rhombohedral aluminum indium gallium sulfide (AlInGa2S6) (space group R3, #146) / DFT (PBE) (remark: doubtful: it includes the strain energy of another functional's geometry) / alloy formation enthalpy from the R3c parent compounds InGaS3 and AlGaS3 1.661 meV per atom